Computed values

Task: estimate the DFT (PBEsol) result for monoclinic vanadium lead aluminum carbide V7PbAl4C4 [Cm] (two solute atoms near each other).
Answer: shortest Pb–Pb distance 3.169 Å